Simulation summary

r2SCAN+rVV10 run on single Mo adatom on Si(100)-(2×1), with one OH and one H on each dimer, and every OH on the same side of the row, with any surface reaction taken into account (remark: this method missed its lab check; may include a change of the surface itself; an atom lies within the surface; it reacts with the surface, and a lower structure may well be missing) finished: adsorption energy relative to the isolated gas-phase atom (positive = exothermic) = 3.63 eV